Calculated properties

With r2SCAN, we obtain for Co3Ta2S8 in Pbam a magnetisation of 0.14 T and a spin polarisation at Fermi level of -99 %. With r2SCAN+rVV10, we obtain for C$_{30}$H$_{24}$CoN$_{4}$O$_{14}$ in P$\bar{1}$ a magnetisation of 0.052 T. Calculations on the potassium protactinium oxide K$_{6}$PaO$_{6}$ in R$\bar{3}$ with r2SCAN yield a magnetisation of 0.046 T. Calculations on YCo9Ge4 in I4/mcm with r2SCAN yield a magnetisation of 0.76 T and a spin polarisation at Fermi level of -13 %. Calculations on the cobalt silicide Co$_{8}$Si in I4/mmm with r2SCAN yield a magnetisation of 1.66 T and a spin polarisation at Fermi level of -53 %. Calculations on the thallium gold plutonium selenide TlAuPuSe$_{3}$ in Cmcm with r2SCAN+rVV10 yield a magnetisation of 0.30 T. With r2SCAN, we obtain for La10Sn3Sb3 in P-62m a magnetisation of 0.14 T and a spin polarisation at Fermi level of -7 %. Calculations on Mn7AuN2 in P4/mmm with r2SCAN yield a magnetisation of 1.54 T and a spin polarisation at Fermi level of -19 %.